Simulation summary

We ran r2SCAN+rVV10 on the reaction HfCl3* → HfCl2* + Cl* (further dissociation; following HfCl4 → HfCl3* + Cl*; the grafted Hf is bonded to three O of the surface) on bare (0001) surface of α-Al$_{2}$O$_{3}$ (1.37 nm² cell) and found that its formed Cl-Al bond length in the final state (FS) is 2.12 angstrom.
We ran r2SCAN+rVV10 on the ligand transfer F* + TiCl4 → Cl* + TiFCl3, which hands Cl to a top Al atom (originally bonded to 5 F) on (11$\bar{2}$0) face of alpha-AlF$_{3}$ (1.39 nm² cell) and found that its d_Cl-Al (new bond, product) is 2.10 angstrom.